Calculated properties

When the reaction Hf-O + H2S → Hf-SH + H-O of one molecule with one Hf-O bond in vitreous HfSiO₄ (at one 2.07 Å bond picked as typical, with the attacked Hf bonded to 6 O, and the leaving O to 1 Si and 2 Hf at angles of 100° and 141° to the bond, at the transition state) is calculated with r²SCAN+rVV10 (remark: a learned potential made the glass; the attacked bond doesn't fully break), the Bader atomic charge Q of the attacked hafnium centre is 2.63 e, the Bader charge q(O) of the leaving atom is -1.39 e, the partial charge (Bader) on the molecule's S is -0.36 e and the AIM charge on the hydrogen atom being transferred is 0.45 e.